Relaxed structures from a DFT study of an adlayer of chd on Al/Ru-terminated RuAl(110)

They can include metastable forms and reference structures, such as a clean host or a free molecule. Learned potentials proposed many of the starting structures, and made any amorphous part.

A slab (Al56C6H8Ru56), relaxed in rev-vdW-DF2 with the first 56 atoms held:
126
Lattice="14.6617 0 0 -4.8872 12.0953 0 0 0 25" pbc="T T F"
Al 3.665 0 6
Al 10.996 0 6
Ru 1.222 0.864 6
Ru 8.553 0.864 6
Al 6.109 1.728 6
Al 13.44 1.728 6
Ru 3.665 2.592 6
Ru 10.996 2.592 6
Al 1.222 3.456 6
Al 8.553 3.456 6
Ru -1.222 4.32 6
Ru 6.109 4.32 6
Al 3.665 5.184 6
Al 10.996 5.184 6
Ru 1.222 6.048 6
Ru 8.553 6.048 6
Al -1.222 6.912 6
Al 6.109 6.912 6
Ru 3.665 7.776 6
Ru 10.996 7.776 6
Al 1.222 8.639 6
Al 8.553 8.639 6
Ru -1.222 9.503 6
Ru 6.109 9.503 6
Al -3.665 10.367 6
Al 3.665 10.367 6
Ru 1.222 11.231 6
Ru 8.553 11.231 6
Al 0 0 8.116
Al 7.331 0 8.116
Ru 4.887 0.864 8.116
Ru 12.218 0.864 8.116
Al 2.444 1.728 8.116
Al 9.774 1.728 8.116
Ru 0 2.592 8.116
Ru 7.331 2.592 8.116
Al 4.887 3.456 8.116
Al 12.218 3.456 8.116
Ru 2.444 4.32 8.116
Ru 9.774 4.32 8.116
Al 0 5.184 8.116
Al 7.331 5.184 8.116
Ru -2.444 6.048 8.116
Ru 4.887 6.048 8.116
Al 2.444 6.912 8.116
Al 9.774 6.912 8.116
Ru 0 7.776 8.116
Ru 7.331 7.776 8.116
Al -2.444 8.639 8.116
Al 4.887 8.639 8.116
Ru 2.444 9.503 8.116
Ru 9.774 9.503 8.116
Al 0 10.367 8.116
Al 7.331 10.367 8.116
Ru -2.444 11.231 8.116
Ru 4.887 11.231 8.116
Ru 1.219 0.873 10.213
Ru 8.558 0.851 10.209
Al 6.111 1.719 10.205
Al 13.425 1.709 10.218
Ru 3.67 2.589 10.211
Ru 11 2.597 10.215
Al 1.237 3.461 10.201
Al 8.547 3.451 10.191
Ru -1.211 4.309 10.217
Ru 6.107 4.318 10.208
Al 3.665 5.184 10.209
Al 11.005 5.187 10.207
Ru 1.221 6.046 10.212
Ru 8.555 6.043 10.208
Al -1.224 6.905 10.209
Al 6.103 6.907 10.204
Ru 3.659 7.781 10.211
Ru 10.997 7.777 10.209
Al 1.214 8.632 10.204
Al 8.555 8.633 10.195
Ru -1.222 9.5 10.211
Ru 6.107 9.502 10.216
Al -3.657 10.373 10.206
Al 3.684 10.376 10.23
Ru 1.225 11.221 10.218
Ru 8.558 11.229 10.214
Al -1.221 12.092 10.21
Al 11.009 0.006 10.291
Al 0.005 0.004 12.325
Ru 4.893 0.862 12.303
Al 2.447 1.731 12.341
Al 9.78 1.721 12.254
Ru 0.01 2.605 12.275
Ru 7.331 2.609 12.287
Al 4.886 3.456 12.339
Al 12.205 3.453 12.344
Ru 2.45 4.325 12.311
Ru 9.737 4.334 12.286
Al 7.306 5.195 12.336
Ru 12.22 6.036 12.307
Ru 4.878 6.058 12.304
Al 2.436 6.918 12.344
Al 9.786 6.913 12.336
Ru -0.01 7.769 12.308
Ru 7.342 7.776 12.287
Al -2.446 8.637 12.341
Al 4.876 8.648 12.321
Ru 2.417 9.501 12.285
Ru 9.769 9.497 12.288
Al -0.014 10.367 12.347
Al 7.32 10.373 12.274
Ru -2.449 11.23 12.309
Al 7.338 0.008 12.35
Al 0.003 5.183 12.351
Ru 12.238 0.893 12.501
Ru 4.87 11.257 12.499
H 9.954 2.6 14.396
C 6.015 11.092 14.467
C 7.122 12.065 14.532
C 11.755 1.363 14.668
H 6.285 10.055 14.702
C 4.672 11.516 14.691
H 8.089 11.673 14.859
H 3.976 10.741 15.029
C 10.383 1.855 15.112
H 12.589 1.955 15.054
H 8.331 1.136 15.215
C 9.347 0.749 15.399
H 10.517 2.455 16.029
H 9.391 0.514 16.481

A slab (Al56C6H8Ru56), relaxed in rev-vdW-DF2 with the first 56 atoms held:
126
Lattice="14.6617 0 0 -4.8872 12.0953 0 0 0 25" pbc="T T F"
Al 3.665 0 6
Al 10.996 0 6
Ru 1.222 0.864 6
Ru 8.553 0.864 6
Al 6.109 1.728 6
Al 13.44 1.728 6
Ru 3.665 2.592 6
Ru 10.996 2.592 6
Al 1.222 3.456 6
Al 8.553 3.456 6
Ru -1.222 4.32 6
Ru 6.109 4.32 6
Al 3.665 5.184 6
Al 10.996 5.184 6
Ru 1.222 6.048 6
Ru 8.553 6.048 6
Al -1.222 6.912 6
Al 6.109 6.912 6
Ru 3.665 7.776 6
Ru 10.996 7.776 6
Al 1.222 8.639 6
Al 8.553 8.639 6
Ru -1.222 9.503 6
Ru 6.109 9.503 6
Al -3.665 10.367 6
Al 3.665 10.367 6
Ru 1.222 11.231 6
Ru 8.553 11.231 6
Al 0 0 8.116
Al 7.331 0 8.116
Ru 4.887 0.864 8.116
Ru 12.218 0.864 8.116
Al 2.444 1.728 8.116
Al 9.774 1.728 8.116
Ru 0 2.592 8.116
Ru 7.331 2.592 8.116
Al 4.887 3.456 8.116
Al 12.218 3.456 8.116
Ru 2.444 4.32 8.116
Ru 9.774 4.32 8.116
Al 0 5.184 8.116
Al 7.331 5.184 8.116
Ru -2.444 6.048 8.116
Ru 4.887 6.048 8.116
Al 2.444 6.912 8.116
Al 9.774 6.912 8.116
Ru 0 7.776 8.116
Ru 7.331 7.776 8.116
Al -2.444 8.639 8.116
Al 4.887 8.639 8.116
Ru 2.444 9.503 8.116
Ru 9.774 9.503 8.116
Al 0 10.367 8.116
Al 7.331 10.367 8.116
Ru -2.444 11.231 8.116
Ru 4.887 11.231 8.116
Al 11.005 0.011 10.201
Ru 1.219 0.87 10.209
Ru 8.554 0.86 10.207
Al 6.111 1.732 10.2
Al 13.433 1.722 10.209
Ru 3.666 2.588 10.209
Ru 10.995 2.6 10.21
Al 1.226 3.461 10.211
Al 8.547 3.45 10.204
Ru -1.219 4.316 10.21
Ru 6.095 4.325 10.195
Al 3.664 5.183 10.231
Al 11.004 5.194 10.204
Ru 1.219 6.049 10.211
Ru 8.55 6.056 10.236
Al -1.226 6.91 10.21
Ru 3.668 7.76 10.201
Ru 10.995 7.787 10.202
Al 1.227 8.639 10.203
Ru -1.217 9.501 10.209
Ru 6.11 9.505 10.227
Al -3.657 10.374 10.215
Al 3.653 10.362 10.204
Ru 1.217 11.235 10.209
Ru 8.558 11.224 10.201
Al -1.227 12.093 10.209
Al 6.12 6.922 10.259
Al 8.53 8.622 10.256
Al 7.352 5.119 12.242
Ru 4.89 0.878 12.294
Ru 12.213 0.852 12.309
Al 2.447 1.731 12.344
Al 9.776 1.738 12.342
Ru 0.007 2.586 12.296
Ru 7.329 2.567 12.299
Al 12.241 3.447 12.343
Al 4.886 3.479 12.326
Ru 2.432 4.316 12.307
Ru 9.805 4.302 12.297
Al -0.002 5.185 12.343
Ru 12.215 6.047 12.306
Al 2.476 6.9 12.334
Al 9.79 6.912 12.293
Ru 0.018 7.775 12.296
Al -2.428 8.639 12.335
Al 4.852 8.687 12.256
Ru 2.428 9.495 12.303
Ru 9.789 9.519 12.287
Al -0.006 10.374 12.341
Al 7.337 10.363 12.297
Ru -2.437 11.24 12.311
Ru 4.883 11.263 12.284
Al 2.434 12.075 12.34
Al 9.771 12.094 12.34
Ru 4.941 6.07 12.401
Ru 7.349 7.742 12.764
H 4.97 6.183 14.313
C 6.08 6.535 14.32
C 6.198 7.955 14.606
H 9.03 5.364 14.709
C 8.565 7.474 14.678
H 5.321 8.598 14.75
H 9.582 7.873 14.786
C 7.518 8.444 14.82
H 6.849 4.574 14.882
H 7.708 9.49 15.069
C 6.922 5.623 15.215
C 8.387 6.083 15.261
H 6.481 5.658 16.228
H 8.764 6.083 16.3

A slab (Al56C6H8Ru56), relaxed in rev-vdW-DF2 with the first 56 atoms held:
126
Lattice="14.6617 0 0 -4.8872 12.0953 0 0 0 25" pbc="T T F"
Al 3.665 0 6
Al 10.996 0 6
Ru 1.222 0.864 6
Ru 8.553 0.864 6
Al 6.109 1.728 6
Al 13.44 1.728 6
Ru 3.665 2.592 6
Ru 10.996 2.592 6
Al 1.222 3.456 6
Al 8.553 3.456 6
Ru -1.222 4.32 6
Ru 6.109 4.32 6
Al 3.665 5.184 6
Al 10.996 5.184 6
Ru 1.222 6.048 6
Ru 8.553 6.048 6
Al -1.222 6.912 6
Al 6.109 6.912 6
Ru 3.665 7.776 6
Ru 10.996 7.776 6
Al 1.222 8.639 6
Al 8.553 8.639 6
Ru -1.222 9.503 6
Ru 6.109 9.503 6
Al -3.665 10.367 6
Al 3.665 10.367 6
Ru 1.222 11.231 6
Ru 8.553 11.231 6
Al 0 0 8.116
Al 7.331 0 8.116
Ru 4.887 0.864 8.116
Ru 12.218 0.864 8.116
Al 2.444 1.728 8.116
Al 9.774 1.728 8.116
Ru 0 2.592 8.116
Ru 7.331 2.592 8.116
Al 4.887 3.456 8.116
Al 12.218 3.456 8.116
Ru 2.444 4.32 8.116
Ru 9.774 4.32 8.116
Al 0 5.184 8.116
Al 7.331 5.184 8.116
Ru -2.444 6.048 8.116
Ru 4.887 6.048 8.116
Al 2.444 6.912 8.116
Al 9.774 6.912 8.116
Ru 0 7.776 8.116
Ru 7.331 7.776 8.116
Al -2.444 8.639 8.116
Al 4.887 8.639 8.116
Ru 2.444 9.503 8.116
Ru 9.774 9.503 8.116
Al 0 10.367 8.116
Al 7.331 10.367 8.116
Ru -2.444 11.231 8.116
Ru 4.887 11.231 8.116
Al 3.68 0.006 10.201
Ru 1.232 0.855 10.217
Ru 8.55 0.863 10.208
Al 6.109 1.729 10.209
Al 13.448 1.732 10.207
Ru 3.665 2.591 10.212
Ru 10.998 2.588 10.208
Al 1.22 3.45 10.21
Al 8.547 3.452 10.205
Ru -1.221 4.322 10.209
Ru 6.102 4.327 10.212
Al 3.657 5.176 10.204
Al 10.998 5.178 10.195
Ru 1.221 6.045 10.211
Ru 8.55 6.047 10.216
Al -1.215 6.918 10.205
Al 6.128 6.922 10.23
Ru 3.669 7.765 10.218
Ru 11.001 7.775 10.213
Al 1.222 8.637 10.21
Ru -1.225 9.512 10.213
Ru 6.112 9.493 10.207
Al -3.68 10.349 10.22
Al 3.666 10.359 10.205
Ru 1.226 11.229 10.211
Ru 8.557 11.236 10.214
Al 6.104 12.092 10.191
Al 8.564 8.645 10.292
Al 7.334 10.363 12.249
Al 7.328 0.003 12.339
Ru 4.893 0.871 12.311
Ru 12.18 0.878 12.288
Al 9.749 1.742 12.336
Ru 0 2.58 12.307
Ru 7.321 2.604 12.304
Al 4.879 3.463 12.344
Al 12.228 3.46 12.337
Ru 2.433 4.315 12.308
Ru 9.784 4.322 12.288
Al -0.002 5.181 12.341
Al 7.32 5.197 12.324
Ru 4.859 6.047 12.284
Ru 12.213 6.044 12.288
Al 2.429 6.912 12.348
Al 9.764 6.917 12.273
Ru -0.006 7.774 12.308
Al -2.44 8.646 12.325
Al 4.894 8.649 12.349
Ru 2.45 9.503 12.304
Al 0.004 10.37 12.341
Ru -2.432 11.246 12.276
Ru 4.885 11.251 12.285
Al 9.762 12.091 12.342
Al 2.445 1.729 12.351
Ru 7.312 7.805 12.501
Ru 9.793 9.53 12.5
H 7.544 11.301 14.383
C 8.423 7.669 14.486
C 9.544 8.626 14.539
H 8.675 6.631 14.732
C 7.086 8.117 14.692
C 9.313 10.023 14.665
H 10.505 8.221 14.867
H 6.375 7.359 15.033
H 10.155 10.605 15.049
C 7.948 10.543 15.101
H 5.88 9.865 15.159
C 6.884 9.461 15.375
H 8.089 11.135 16.022
H 6.893 9.241 16.46

A slab (Al56C6H8Ru56), relaxed in rev-vdW-DF2 with the first 56 atoms held:
126
Lattice="14.6617 0 0 -4.8872 12.0953 0 0 0 25" pbc="T T F"
Al 3.665 0 6
Al 10.996 0 6
Ru 1.222 0.864 6
Ru 8.553 0.864 6
Al 6.109 1.728 6
Al 13.44 1.728 6
Ru 3.665 2.592 6
Ru 10.996 2.592 6
Al 1.222 3.456 6
Al 8.553 3.456 6
Ru -1.222 4.32 6
Ru 6.109 4.32 6
Al 3.665 5.184 6
Al 10.996 5.184 6
Ru 1.222 6.048 6
Ru 8.553 6.048 6
Al -1.222 6.912 6
Al 6.109 6.912 6
Ru 3.665 7.776 6
Ru 10.996 7.776 6
Al 1.222 8.639 6
Al 8.553 8.639 6
Ru -1.222 9.503 6
Ru 6.109 9.503 6
Al -3.665 10.367 6
Al 3.665 10.367 6
Ru 1.222 11.231 6
Ru 8.553 11.231 6
Al 0 0 8.116
Al 7.331 0 8.116
Ru 4.887 0.864 8.116
Ru 12.218 0.864 8.116
Al 2.444 1.728 8.116
Al 9.774 1.728 8.116
Ru 0 2.592 8.116
Ru 7.331 2.592 8.116
Al 4.887 3.456 8.116
Al 12.218 3.456 8.116
Ru 2.444 4.32 8.116
Ru 9.774 4.32 8.116
Al 0 5.184 8.116
Al 7.331 5.184 8.116
Ru -2.444 6.048 8.116
Ru 4.887 6.048 8.116
Al 2.444 6.912 8.116
Al 9.774 6.912 8.116
Ru 0 7.776 8.116
Ru 7.331 7.776 8.116
Al -2.444 8.639 8.116
Al 4.887 8.639 8.116
Ru 2.444 9.503 8.116
Ru 9.774 9.503 8.116
Al 0 10.367 8.116
Al 7.331 10.367 8.116
Ru -2.444 11.231 8.116
Ru 4.887 11.231 8.116
Al 3.667 0.01 10.223
Ru 1.235 0.849 10.237
Ru 8.558 0.868 10.214
Al 6.108 1.735 10.208
Al 13.447 1.724 10.206
Ru 3.664 2.599 10.21
Ru 10.997 2.587 10.211
Al 1.218 3.456 10.205
Al 8.552 3.454 10.201
Ru -1.229 4.318 10.214
Ru 6.106 4.324 10.209
Al 3.655 5.188 10.205
Al 10.996 5.177 10.22
Ru 8.543 6.04 10.206
Ru 1.207 6.062 10.237
Al -1.211 6.915 10.248
Al 6.105 6.913 10.207
Ru 3.666 7.775 10.208
Ru 10.979 7.761 10.173
Al 1.228 8.638 10.223
Al 8.549 8.639 10.223
Ru -1.204 9.516 10.199
Ru 6.11 9.502 10.208
Al -3.656 10.377 10.248
Al 3.672 10.368 10.212
Ru 1.236 11.242 10.198
Ru 8.555 11.224 10.212
Al 6.113 12.091 10.206
Al -2.476 8.616 12.151
Al 0.024 10.384 12.242
Ru 4.902 0.891 12.292
Ru 12.226 0.858 12.3
Al 2.454 1.708 12.326
Al 9.785 1.726 12.348
Ru 0.005 2.591 12.303
Ru 7.343 2.592 12.298
Al 12.205 3.445 12.342
Al 4.894 3.466 12.337
Ru 2.434 4.318 12.303
Ru 9.747 4.312 12.302
Al -0.014 5.192 12.325
Al 7.309 5.181 12.345
Ru 12.197 6.03 12.318
Ru 4.868 6.051 12.3
Al 2.419 6.925 12.327
Al 9.757 6.9 12.309
Ru 7.314 7.757 12.307
Al 4.893 8.649 12.336
Ru 2.471 9.505 12.292
Ru 9.757 9.49 12.32
Al 7.326 10.354 12.339
Ru 4.899 11.242 12.306
Al -4.88 12.083 12.324
Al 2.449 12.094 12.342
Ru -0.052 7.84 12.512
Ru -2.397 11.166 12.511
C -0.198 9.304 14.327
C -1.067 10.539 14.326
H -2.723 7.042 14.481
H 10.616 8.927 14.458
C -0.778 8.016 14.564
C -2.475 10.431 14.564
H 0.814 9.48 14.711
H -0.559 11.433 14.708
H -0.099 7.293 15.036
C -3.109 9.132 15.044
H -2.924 11.315 15.036
C -2.214 7.863 15.051
H -2.171 7.478 16.085
H -3.477 9.301 16.072

A slab (Al56C6H8Ru56), relaxed in rev-vdW-DF2 with the first 56 atoms held:
126
Lattice="14.6617 0 0 -4.8872 12.0953 0 0 0 25" pbc="T T F"
Al 3.665 0 6
Al 10.996 0 6
Ru 1.222 0.864 6
Ru 8.553 0.864 6
Al 6.109 1.728 6
Al 13.44 1.728 6
Ru 3.665 2.592 6
Ru 10.996 2.592 6
Al 1.222 3.456 6
Al 8.553 3.456 6
Ru -1.222 4.32 6
Ru 6.109 4.32 6
Al 3.665 5.184 6
Al 10.996 5.184 6
Ru 1.222 6.048 6
Ru 8.553 6.048 6
Al -1.222 6.912 6
Al 6.109 6.912 6
Ru 3.665 7.776 6
Ru 10.996 7.776 6
Al 1.222 8.639 6
Al 8.553 8.639 6
Ru -1.222 9.503 6
Ru 6.109 9.503 6
Al -3.665 10.367 6
Al 3.665 10.367 6
Ru 1.222 11.231 6
Ru 8.553 11.231 6
Al 0 0 8.116
Al 7.331 0 8.116
Ru 4.887 0.864 8.116
Ru 12.218 0.864 8.116
Al 2.444 1.728 8.116
Al 9.774 1.728 8.116
Ru 0 2.592 8.116
Ru 7.331 2.592 8.116
Al 4.887 3.456 8.116
Al 12.218 3.456 8.116
Ru 2.444 4.32 8.116
Ru 9.774 4.32 8.116
Al 0 5.184 8.116
Al 7.331 5.184 8.116
Ru -2.444 6.048 8.116
Ru 4.887 6.048 8.116
Al 2.444 6.912 8.116
Al 9.774 6.912 8.116
Ru 0 7.776 8.116
Ru 7.331 7.776 8.116
Al -2.444 8.639 8.116
Al 4.887 8.639 8.116
Ru 2.444 9.503 8.116
Ru 9.774 9.503 8.116
Al 0 10.367 8.116
Al 7.331 10.367 8.116
Ru -2.444 11.231 8.116
Ru 4.887 11.231 8.116
Al 11.002 0.002 10.2
Ru 1.218 0.864 10.211
Ru 8.549 0.864 10.223
Al 6.11 1.726 10.198
Al 13.437 1.731 10.206
Ru 3.657 2.586 10.203
Ru 10.99 2.601 10.226
Al 1.217 3.452 10.205
Ru -1.219 4.323 10.209
Ru 6.101 4.308 10.2
Al 3.662 5.185 10.215
Al 11 5.174 10.212
Ru 1.223 6.043 10.207
Ru 8.564 6.05 10.209
Al -1.212 6.916 10.205
Al 6.107 6.924 10.228
Ru 3.669 7.776 10.22
Ru 11.008 7.78 10.195
Al 1.225 8.638 10.207
Al 8.54 8.638 10.224
Ru -1.218 9.504 10.213
Ru 6.11 9.507 10.217
Al -3.662 10.369 10.211
Al 3.66 10.366 10.206
Ru 1.215 11.229 10.209
Ru 8.557 11.234 10.211
Al -1.228 12.092 10.207
Al 8.561 3.45 10.292
Al 7.314 5.183 12.193
Ru 4.902 0.88 12.284
Ru 12.219 0.852 12.298
Al 2.447 1.714 12.341
Al 9.775 1.731 12.297
Ru -0.003 2.584 12.302
Al 4.854 3.464 12.303
Al 12.223 3.465 12.327
Ru 2.415 4.301 12.302
Al -0.003 5.19 12.334
Ru -2.422 6.058 12.281
Ru 4.841 6.071 12.323
Al 2.429 6.903 12.338
Al 9.814 6.905 12.277
Ru 0.007 7.788 12.308
Al -2.439 8.641 12.345
Al 4.891 8.656 12.324
Ru 2.44 9.505 12.302
Ru 9.79 9.494 12.291
Al 7.338 10.341 12.322
Al 0.001 10.383 12.347
Ru -2.437 11.23 12.314
Ru 4.892 11.245 12.296
Al -4.882 12.086 12.341
Al 2.44 12.088 12.322
Ru 7.326 7.722 12.391
Ru 7.287 2.637 12.473
Ru 9.782 4.328 12.476
H 5.454 5.56 14.15
C 7.6 6.202 14.133
C 8.921 5.499 14.331
H 7.701 7.278 14.431
C 7.659 3.362 14.478
C 8.951 4.08 14.483
H 7.758 2.321 14.843
C 6.382 5.562 14.829
H 9.719 6.088 14.798
H 9.802 3.634 15.015
H 5.648 3.569 15.302
C 6.604 4.116 15.287
H 6.046 6.193 15.669
H 6.965 4.149 16.335

A slab (Al56C12H16Ru56), relaxed in rev-vdW-DF2 with the first 56 atoms held:
140
Lattice="14.6617 0 0 -4.8872 12.0953 0 0 0 25" pbc="T T F"
Al 3.665 0 6
Al 10.996 0 6
Ru 1.222 0.864 6
Ru 8.553 0.864 6
Al 6.109 1.728 6
Al 13.44 1.728 6
Ru 3.665 2.592 6
Ru 10.996 2.592 6
Al 1.222 3.456 6
Al 8.553 3.456 6
Ru -1.222 4.32 6
Ru 6.109 4.32 6
Al 3.665 5.184 6
Al 10.996 5.184 6
Ru 1.222 6.048 6
Ru 8.553 6.048 6
Al -1.222 6.912 6
Al 6.109 6.912 6
Ru 3.665 7.776 6
Ru 10.996 7.776 6
Al 1.222 8.639 6
Al 8.553 8.639 6
Ru -1.222 9.503 6
Ru 6.109 9.503 6
Al -3.665 10.367 6
Al 3.665 10.367 6
Ru 1.222 11.231 6
Ru 8.553 11.231 6
Al 0 0 8.116
Al 7.331 0 8.116
Ru 4.887 0.864 8.116
Ru 12.218 0.864 8.116
Al 2.444 1.728 8.116
Al 9.774 1.728 8.116
Ru 0 2.592 8.116
Ru 7.331 2.592 8.116
Al 4.887 3.456 8.116
Al 12.218 3.456 8.116
Ru 2.444 4.32 8.116
Ru 9.774 4.32 8.116
Al 0 5.184 8.116
Al 7.331 5.184 8.116
Ru -2.444 6.048 8.116
Ru 4.887 6.048 8.116
Al 2.444 6.912 8.116
Al 9.774 6.912 8.116
Ru 0 7.776 8.116
Ru 7.331 7.776 8.116
Al -2.444 8.639 8.116
Al 4.887 8.639 8.116
Ru 2.444 9.503 8.116
Ru 9.774 9.503 8.116
Al 0 10.367 8.116
Al 7.331 10.367 8.116
Ru -2.444 11.231 8.116
Ru 4.887 11.231 8.116
Al 3.661 0 10.206
Ru 1.213 0.881 10.217
Ru 8.551 0.861 10.213
Al 6.106 1.718 10.194
Al 13.412 1.711 10.224
Ru 3.664 2.595 10.216
Ru 10.997 2.588 10.216
Al 1.25 3.473 10.225
Al 8.555 3.465 10.194
Ru -1.212 4.302 10.216
Ru 6.111 4.322 10.213
Al 11.002 5.183 10.207
Ru 1.224 6.036 10.207
Ru 8.548 6.06 10.209
Al -1.221 6.902 10.205
Al 6.087 6.894 10.217
Ru 3.659 7.787 10.214
Ru 11.003 7.774 10.209
Al 1.203 8.63 10.186
Al 8.572 8.649 10.185
Ru -1.228 9.504 10.209
Ru 6.116 9.491 10.214
Al -3.666 10.377 10.206
Al 3.688 10.384 10.216
Ru 1.227 11.218 10.21
Ru 8.55 11.244 10.209
Al 3.677 5.196 10.297
Al 6.096 12.081 10.296
Al 7.334 0.001 12.328
Ru 4.901 0.87 12.293
Al 2.446 1.738 12.333
Al 9.784 1.717 12.277
Ru 0 2.592 12.265
Ru 7.332 2.592 12.277
Al 12.216 3.45 12.33
Al 4.879 3.466 12.278
Ru 9.76 4.314 12.292
Al 7.327 5.184 12.328
Ru -2.43 6.037 12.301
Al 2.444 6.905 12.251
Al 9.802 6.9 12.343
Ru -0.008 7.786 12.293
Ru 7.379 7.773 12.26
Al -2.445 8.641 12.344
Al 4.889 8.638 12.327
Ru 2.398 9.505 12.262
Ru 9.781 9.493 12.294
Al -0.026 10.379 12.344
Al 7.329 10.376 12.253
Ru -2.455 11.244 12.301
Al 0.011 5.185 12.354
Al 9.764 12.094 12.355
Ru 12.223 0.831 12.515
Ru 2.438 4.355 12.518
Ru 4.914 6.101 12.507
Ru 4.86 11.174 12.506
H 2.705 7.862 14.423
H 7.121 9.476 14.419
C 9.947 0.007 14.534
C 11.052 0.983 14.471
C 3.578 4.224 14.488
C 4.7 5.179 14.539
C 12.397 0.561 14.7
H 10.779 2.019 14.706
H 3.83 3.186 14.734
C 2.241 4.673 14.701
C 4.47 6.577 14.673
C 5.317 10.71 14.673
H 8.979 0.399 14.858
H 5.663 4.771 14.859
H 13.088 1.339 15.04
H 1.532 3.913 15.045
C 3.11 7.096 15.128
H 5.317 7.152 15.057
H 4.482 10.12 15.062
C 6.689 10.221 15.13
H 1.039 6.421 15.175
H 8.74 10.946 15.232
C 2.041 6.013 15.393
C 7.722 11.331 15.414
H 3.26 7.668 16.062
H 6.551 9.632 16.054
H 2.047 5.787 16.477
H 7.677 11.569 16.495

A slab (Al56C12H16Ru56), relaxed in rev-vdW-DF2 with the first 56 atoms held:
140
Lattice="14.6617 0 0 -4.8872 12.0953 0 0 0 25" pbc="T T F"
Al 3.665 0 6
Al 10.996 0 6
Ru 1.222 0.864 6
Ru 8.553 0.864 6
Al 6.109 1.728 6
Al 13.44 1.728 6
Ru 3.665 2.592 6
Ru 10.996 2.592 6
Al 1.222 3.456 6
Al 8.553 3.456 6
Ru -1.222 4.32 6
Ru 6.109 4.32 6
Al 3.665 5.184 6
Al 10.996 5.184 6
Ru 1.222 6.048 6
Ru 8.553 6.048 6
Al -1.222 6.912 6
Al 6.109 6.912 6
Ru 3.665 7.776 6
Ru 10.996 7.776 6
Al 1.222 8.639 6
Al 8.553 8.639 6
Ru -1.222 9.503 6
Ru 6.109 9.503 6
Al -3.665 10.367 6
Al 3.665 10.367 6
Ru 1.222 11.231 6
Ru 8.553 11.231 6
Al 0 0 8.116
Al 7.331 0 8.116
Ru 4.887 0.864 8.116
Ru 12.218 0.864 8.116
Al 2.444 1.728 8.116
Al 9.774 1.728 8.116
Ru 0 2.592 8.116
Ru 7.331 2.592 8.116
Al 4.887 3.456 8.116
Al 12.218 3.456 8.116
Ru 2.444 4.32 8.116
Ru 9.774 4.32 8.116
Al 0 5.184 8.116
Al 7.331 5.184 8.116
Ru -2.444 6.048 8.116
Ru 4.887 6.048 8.116
Al 2.444 6.912 8.116
Al 9.774 6.912 8.116
Ru 0 7.776 8.116
Ru 7.331 7.776 8.116
Al -2.444 8.639 8.116
Al 4.887 8.639 8.116
Ru 2.444 9.503 8.116
Ru 9.774 9.503 8.116
Al 0 10.367 8.116
Al 7.331 10.367 8.116
Ru -2.444 11.231 8.116
Ru 4.887 11.231 8.116
Ru 1.214 0.861 10.213
Ru 8.538 0.867 10.209
Al 6.126 1.749 10.223
Al 13.46 1.745 10.217
Ru 3.669 2.588 10.215
Ru 11.003 2.584 10.213
Ru -1.227 4.327 10.214
Ru 6.106 4.322 10.214
Al 3.649 5.162 10.223
Al 10.976 5.167 10.217
Ru 1.237 6.044 10.21
Ru 8.561 6.05 10.213
Al -1.207 6.922 10.185
Al 6.116 6.917 10.191
Ru 3.673 7.769 10.215
Ru 11.005 7.766 10.212
Al 1.228 8.642 10.208
Al 8.561 8.645 10.209
Ru -1.222 9.506 10.207
Ru 6.11 9.501 10.208
Al -3.673 10.362 10.209
Al 3.659 10.364 10.208
Ru 1.215 11.237 10.214
Ru 8.544 11.241 10.212
Al -1.228 12.09 10.19
Al 6.095 12.085 10.185
Al 1.212 3.449 10.297
Al 8.563 3.462 10.297
Al 9.764 1.734 12.246
Al 0.011 5.176 12.249
Ru 4.879 0.839 12.27
Ru 12.21 0.822 12.264
Al 2.44 1.744 12.267
Al 4.889 3.455 12.306
Al 12.219 3.456 12.325
Al 7.336 5.167 12.268
Ru -2.435 6.088 12.263
Ru 4.897 6.07 12.271
Al 9.766 6.919 12.335
Ru -0.018 7.781 12.291
Ru 7.318 7.766 12.295
Al 4.878 8.649 12.347
Al -2.452 8.662 12.346
Ru 2.445 9.503 12.305
Ru 9.775 9.503 12.309
Al 7.341 10.343 12.346
Al 0.011 10.356 12.347
Ru -2.429 11.24 12.295
Ru 4.907 11.224 12.291
Al -4.877 12.086 12.335
Al 2.428 6.915 12.358
Al 2.461 12.091 12.358
Ru -0.054 2.583 12.508
Ru 7.342 2.561 12.512
Ru 2.435 4.348 12.51
Ru 9.829 4.328 12.508
H 10.752 1.637 14.398
H -0.943 5.277 14.407
C 0.9 2.492 14.534
C 2.179 3.227 14.475
C 7.61 3.66 14.485
C 8.883 4.405 14.538
C 7.593 2.249 14.696
H 3.071 2.638 14.72
C -0.339 3.178 14.673
C 10.127 3.728 14.672
H 6.715 4.242 14.736
C 2.206 4.637 14.697
H 0.962 1.45 14.859
H 8.816 5.447 14.864
H 6.644 1.831 15.046
H 3.16 5.046 15.044
C 10.169 2.268 15.113
H 13.499 2.574 15.065
H 10.948 4.336 15.064
C -0.367 4.636 15.12
H 8.848 0.538 15.166
H 0.968 6.354 15.192
C 8.795 1.618 15.382
C 1.013 5.27 15.395
H 10.766 2.21 16.04
H -0.967 4.697 16.046
H 8.587 1.699 16.468
H 1.222 5.174 16.478
